formula  space group  system  functional  remark  result
Pd2AuInSn  P3m1, no. 156  -  DFT-HSE06  -  electronic density of states near the Fermi level (within about 0.2 eV) 0.321 states/eV per atom
W4Nb3Mo  Cm, no. 8  -  r2SCAN+D3(BJ)  -  electronic density of states near the Fermi level (within about 0.2 eV) 0.454 states/eV per atom
SrAuSb  P-6m2, no. 187  uniaxial strain ε = +1.6% along [11-20]  DFT-r2SCAN  -  electronic density of states near the Fermi level (within about 0.2 eV) 0.106 states/eV per atom; E_strained − E_unstrained 2.203 meV/atom; uniaxial stress σ (positive in tension) 1.593 GPa
MgV2Rh3  P4/mmm, no. 123  with the lattice vectors of MgTi2Rh3  BLYP+SOC  -  electronic density of states near the Fermi level (within about 0.2 eV) 1.236 states/eV per atom; largest local spin magnetic moment μ_spin 1.000 μ_B; maximum absolute site-resolved orbital moment m_orb 0.004 μ_B
Sr2MgAg  P4mm, no. 99  -  DFT-PBEsol  -  electronic density of states near the Fermi level (within about 0.2 eV) 0.535 states/eV per atom; mean magnitude of the group velocity on the Fermi surface 4.737 10⁵ m/s; G_VRH 14.08 GPa; isotropic Young's modulus in the Voigt–Reuss–Hill (VRH) scheme 35.38 GPa; elastic constant C11 42.87 GPa; elastic constant C12 13.91 GPa
InCu  P63/mmc, no. 194  pressure: 10 GPa  DFT-PBEsol  -  electronic density of states near the Fermi level (within about 0.2 eV) 0.417 states/eV per atom; mean magnitude of the group velocity on the Fermi surface 10.55 10⁵ m/s
Ni2Ga2Al  P-3m1  -  SOGGA  -  electronic density of states near the Fermi level (within about 0.2 eV) 0.270 states/eV per atom
CrB-type MoB  -  (010) in-plane biaxial strain of +1%  WC  -  electronic density of states near the Fermi level (within about 0.2 eV) 0.456 states/eV per atom; mean magnitude of the group velocity on the Fermi surface 5.712 10⁵ m/s
K2NaZnF6  I4/m, no. 87  -  DFT-r2SCAN  doubtful: the average over energy may be far from the value at the Fermi level itself, and can even change the other way  electronic density of states near the Fermi level (within about 0.2 eV) 0.842 states/eV per atom
HfNi5  Cmmm  +1.5% biaxial strain in the (100) plane  r2SCAN+SOC  doubtful: the average over energy may be far from the value at the Fermi level itself, and can even change the other way  electronic density of states near the Fermi level (within about 0.2 eV) 1.003 states/eV per atom
Zr5Zn  P-62m  -  DFT-PBEsol  -  electronic density of states near the Fermi level (within about 0.2 eV) 0.971 states/eV per atom
LaCd3Al2  P6/mmm, no. 191  -  r2SCAN+SOC  -  electronic density of states near the Fermi level (within about 0.2 eV) 0.526 states/eV per atom
In2PdNi  P4/mmm, no. 123  shear strain of +2.25% between the [001] and [100] directions  SCAN+rVV10  -  electronic density of states near the Fermi level (within about 0.2 eV) 0.374 states/eV per atom; mean magnitude of the group velocity on the Fermi surface 8.362 10⁵ m/s; E_strained − E_unstrained 1.897 meV/atom; shearing stress (τ) 1.622 GPa
Ca2Rh3Cd  R-3m, no. 166  with the lattice vectors of Ca2Rh3Zn  DFT-r2SCAN  -  electronic density of states near the Fermi level (within about 0.2 eV) 0.605 states/eV per atom
ZrV3  Fm-3m, no. 225  -  WC  -  electronic density of states near the Fermi level (within about 0.2 eV) 1.835 states/eV per atom; mean magnitude of the group velocity on the Fermi surface 3.291 10⁵ m/s
NbZn2Ga  P4/mmm  -  optB86b-vdW  -  electronic density of states near the Fermi level (within about 0.2 eV) 0.219 states/eV per atom; mean magnitude of the group velocity on the Fermi surface 7.163 10⁵ m/s
HfTaNb  I4mm, no. 107  -  DFT-PBEsol  -  electronic density of states near the Fermi level (within about 0.2 eV) 1.369 states/eV per atom; mean magnitude of the group velocity on the Fermi surface 3.637 10⁵ m/s; G_VRH 48.52 GPa; isotropic Young's modulus in the Voigt–Reuss–Hill (VRH) scheme 131.4 GPa; elastic constant C11 228.5 GPa; elastic constant C12 103.9 GPa
Ti2GeN  R-3m  -  DFT-HSE06  -  electronic density of states near the Fermi level (within about 0.2 eV) 0.455 states/eV per atom; mean magnitude of the group velocity on the Fermi surface 5.394 10⁵ m/s
In4AuSb5  I-4, no. 82  -  BEEF-vdW  -  electronic density of states near the Fermi level (within about 0.2 eV) 0.523 states/eV per atom
PbGe3Si  Imm2, no. 44  with the lattice vectors of SnGe3Si  DFT-HSE06  -  electronic density of states near the Fermi level (within about 0.2 eV) 0.017 states/eV per atom
Ta3W2Ti  P4/mmm, no. 123  -  rSCAN  -  electronic density of states near the Fermi level (within about 0.2 eV) 1.089 states/eV per atom
ReB2-type RuB2  -  uniaxial strain ε = -1% along [0001]  DFT-HSE06  -  electronic density of states near the Fermi level (within about 0.2 eV) 0.189 states/eV per atom; E_strained − E_unstrained 2.352 meV/atom; uniaxial stress σ (positive in tension) -9.026 GPa
Li2In  Cmcm, no. 63  -  HSE12  -  electronic density of states near the Fermi level (within about 0.2 eV) 0.212 states/eV per atom
Hf2As3S  P4mm  -  rev-vdW-DF2  -  electronic density of states near the Fermi level (within about 0.2 eV) 0.188 states/eV per atom
TaNb4VC3  P3m1, no. 156  -  DFT-PBEsol  doubtful: the k-mesh, or the interpolation on it, may be too coarse  electronic density of states near the Fermi level (within about 0.2 eV) 0.433 states/eV per atom
EuAg2GaGe  I4mm, no. 107  -  DFT-PBEsol  -  electronic density of states near the Fermi level (within about 0.2 eV) 1.555 states/eV per atom; degree of spin polarisation around E_F 74.55 %; G_VRH 33.03 GPa; isotropic Young's modulus in the Voigt–Reuss–Hill (VRH) scheme 86.86 GPa; elastic constant C11 122.3 GPa; elastic constant C12 34.69 GPa
Ba2Zn2SiAl  P-6m2, no. 187  with the lattice vectors of Ba2Zn2SiSn  DFT-HSE06  -  electronic density of states near the Fermi level (within about 0.2 eV) 0.524 states/eV per atom
Nb3CoAl3Ga2  P-62m  on the lattice of Nb3CoAl3Si2  DFT (LDA)  -  electronic density of states near the Fermi level (within about 0.2 eV) 1.046 states/eV per atom; largest local spin magnetic moment μ_spin 0.000 μ_B
ScMo5  C2/m  -0.75% biaxial strain in the (001) plane  r2SCAN+SOC  -  electronic density of states near the Fermi level (within about 0.2 eV) 0.658 states/eV per atom; E_strained − E_unstrained 2.303 meV/atom; average of the two in-plane principal stresses (tension taken as positive) -3.035 GPa
CaMoB4  P6/mmm  -  optB88-vdW  -  electronic density of states near the Fermi level (within about 0.2 eV) 0.209 states/eV per atom
YCu2Ga3  P6/mmm, no. 191  -  optB88-vdW  -  electronic density of states near the Fermi level (within about 0.2 eV) 0.282 states/eV per atom
Ta3Pt4Cu  Pmmm, no. 47  -  HISS  -  electronic density of states near the Fermi level (within about 0.2 eV) 0.395 states/eV per atom; G_VRH 104.8 GPa; isotropic Young's modulus in the Voigt–Reuss–Hill (VRH) scheme 277.5 GPa; Poisson's ratio from the Hill-averaged bulk and shear moduli 0.324; isotropic aggregate V_P 4.644 km s⁻¹; aggregate shear-wave velocity V_S 2.368 km s⁻¹